First-principles data

Calculations on orthorhombic TlBr2 (No. 52) with r²SCAN+rVV10 yield a K0 of 16 GPa.
With r²SCAN shifted to the HSE06 gap, we obtain for Cd3PuO6 (R-3) a calculated absorption onset relative to the band gap of 0.08 eV, an absorption threshold for vertical transitions at α = 10 μm⁻¹ of 2.69 eV, a 589 nm absorption coefficient due to k-conserving transitions of 0.00 per μm and an ideal PCE at 0.5 μm absorber thickness (direct transitions only) of 9.5 %.